Calculated properties

We ran GFN1-xTB (tight binding) on In₂GaAlN₄ [Cm, No. 8] (uniaxially strained by -1% along [100]) and found that its energy relative to the unstrained cell is 0.462 meV/atom and its uniaxial stress, positive in tension is -1.001 GPa.

We ran PET-OMat-S+D3(BJ) (machine-learned potential) on In₃GaSe₄ [Cm, No. 8] (uniaxially strained by +1.2% along [010]) and found that its energy relative to the unstrained cell is 0.712 meV/atom and its uniaxial stress, positive in tension is 0.661 GPa.

We ran SevenNet-0 (machine-learned potential) on PtPd₃CuAl₃ [P4mm, No. 99] (-1.2% biaxial strain parallel to (100)) and found that its energy relative to the unstrained cell is 0.636 meV/atom and its mean in-plane stress, positive in tension is -0.615 GPa.

We ran DFT (PBEsol) on Au₃Ag₂Sn [C2/m, No. 12] (+1.2% biaxial strain parallel to (001)) (remark: doubtful) and found that its energy relative to the unstrained cell is 3.585 meV/atom.

When GeSi3O8 [C2/m] (+2% biaxial strain in the (100) plane) is calculated with PET-MAD-S 1.6 (machine-learned potential), the energy relative to the unstrained cell is 11.44 meV/atom and the mean in-plane stress, positive in tension is 11.00 GPa.

We ran PET-OMat-S (machine-learned potential) on ScNi5 [P6/mmm] (-2.4% uniaxial strain along [0001], other dimensions held) and found that its energy relative to the unstrained cell is 7.771 meV/atom and its uniaxial stress, positive in tension is -8.291 GPa.

When V2MnCoAs2 [R3m] (-4.5% biaxial strain in the (11-20) plane, other dimensions held) is calculated with PBE+U, the energy relative to the unstrained cell is 83.61 meV/atom and the mean in-plane stress, positive in tension is -23.44 GPa.

We ran PET-OMAD-S (machine-learned potential) on GaAlSb₂ [P3m1, No. 156] (-1.5% (101̄0) biaxial strain, out-of-plane dimension fixed) and found that its energy relative to the unstrained cell is 4.974 meV/atom and its mean in-plane stress, positive in tension is -1.916 GPa.

We ran PET-OMat-S (machine-learned potential) on SnGe₃ [P3m1, No. 156] (+0.8% biaxial strain parallel to (0001)) and found that its energy relative to the unstrained cell is 1.199 meV/atom and its mean in-plane stress, positive in tension is 0.879 GPa.

When CaMg2Sb2 [P-3m1] (+2.4% biaxial strain in the (10-10) plane, other dimensions held) is calculated with DFT (PBEsol), the energy relative to the unstrained cell is 9.334 meV/atom and the mean in-plane stress, positive in tension is 2.129 GPa.

When TaW₂MoP₄ [Cm, No. 8] (+1.6% (001) biaxial strain, out-of-plane dimension fixed) is calculated with PET-OMAD-S (machine-learned potential), the energy relative to the unstrained cell is 12.36 meV/atom and the mean in-plane stress, positive in tension is 8.258 GPa.

We ran DFT (PBEsol) on an ultrathin sheet of HfSeTe (ε_biax = +4.8% in plane) and found that its energy relative to the unstrained cell is 35.08 meV/atom and its mean in-plane stress, positive in tension is 2.690 N/m.

When MgCoO₂ [Cm, No. 8] (+1% (100) biaxial strain, out-of-plane dimension fixed) is calculated with MACE-MPA-0 (machine-learned potential), the energy relative to the unstrained cell is 2.264 meV/atom and the mean in-plane stress, positive in tension is 2.893 GPa.

When LaRu₂Ge₂ [I4/mmm, No. 139] (-1% biaxial strain parallel to (110)) is calculated with MACE-MPA-0 (machine-learned potential), the energy relative to the unstrained cell is 2.988 meV/atom and the mean in-plane stress, positive in tension is -2.524 GPa.

When MgZnCl₄ [C2/m, No. 12] (+1.6% (100) biaxial strain, out-of-plane dimension fixed) is calculated with r2SCAN+D4 (remark: doubtful: it includes the strain energy of another functional's geometry), the energy relative to the unstrained cell is 3.811 meV/atom.

When Sc4InN5 [I4/mmm] (+1.5% biaxial strain in the (001) plane, other dimensions held) is calculated with SevenNet-l3i5+D3(BJ) (machine-learned potential), the energy relative to the unstrained cell is 7.643 meV/atom and the mean in-plane stress, positive in tension is 6.747 GPa.

When MgZnO2 [P-6m2] (-1.5% biaxial strain in the (10-10) plane, other dimensions held) is calculated with PET-OMAD-S (machine-learned potential), the energy relative to the unstrained cell is 4.911 meV/atom and the mean in-plane stress, positive in tension is -4.866 GPa.

When Ba₃Ti₂SnO₉ [Cmm2, No. 35] (uniaxially strained by -1.2% along [010]) is calculated with DFT (r2SCAN), the energy relative to the unstrained cell is 1.771 meV/atom and the uniaxial stress, positive in tension is -3.345 GPa.

We ran PET-MAD-S 1.6 (machine-learned potential) on tetragonal diplatinum silicide (+0.8% biaxial strain parallel to (110)) (remark: doubtful) and found that its energy relative to the unstrained cell is 1.497 meV/atom and its mean in-plane stress, positive in tension is 1.798 GPa.

We ran MACE-MPA-0 (machine-learned potential) on PtPd₂Ni₃Si₃ [Pm, No. 6] (+2% (001) biaxial strain, out-of-plane dimension fixed) and found that its energy relative to the unstrained cell is 10.89 meV/atom and its mean in-plane stress, positive in tension is 6.258 GPa.

We ran SCC-DFTB+LJ (tight binding) on an ultrathin sheet of carbon (C) (+2.25% in-plane uniaxial strain perpendicular to the shortest lattice vector) and found that its energy relative to the unstrained cell is 15.93 meV/atom and its uniaxial stress, positive in tension is 8.470 N/m.

When manganese(III) orthophosphate (MnPO₄) [Cmcm, No. 63] (-1% biaxial strain parallel to (001)) is calculated with SevenNet-0 (machine-learned potential), the energy relative to the unstrained cell is 1.271 meV/atom and the mean in-plane stress, positive in tension is -1.822 GPa.

When GST-124 (GeSb₂Te₄) [R3̄m, No. 166] (+1.5% biaxial strain parallel to (101̄0)) is calculated with PET-OMAD-S (machine-learned potential), the energy relative to the unstrained cell is 1.759 meV/atom and the mean in-plane stress, positive in tension is 0.687 GPa.

When Ta₂NbRu₃ [P4/mmm, No. 123] (-3% (001) biaxial strain, out-of-plane dimension fixed) is calculated with PET-OMAD-S (machine-learned potential), the energy relative to the unstrained cell is 43.62 meV/atom and the mean in-plane stress, positive in tension is -16.37 GPa.